At the linear response in r2SCAN level, C54-titanium disilicide shows a r2SCAN electron-phonon coupling strength of 0.30.
At the linear response in r2SCAN level, GaTi3N2 (space group P63/mmc) shows a r2SCAN electron-phonon coupling strength of 0.59.